Computed values

When Sr2H4SeS3 (Cm) is calculated with PBE0, the theoretical min. direct gap is 5.210 eV.
When Ag2Na4PSb (Amm2) is calculated with HSE06, the theoretical min. direct gap is 1.191 eV.